DFT results

With rev-vdW-DF2, we obtain for Al(CH3CH(CH2)CH3)Cl adsorbed on Al/Co-terminated CoAl(110) a shortest bond from adsorbate Al to surface Co of 2.25 Å, a shortest bond from adsorbate Al to surface Al of 3.03 Å, a shortest bond from adsorbate Cl to surface Co of 2.45 Å, a Al-C bond length within the adsorbate of 1.98 Å, a longest C-C bond length within the adsorbate of 1.54 Å and a Al-Cl bond length within the adsorbate of 2.27 Å.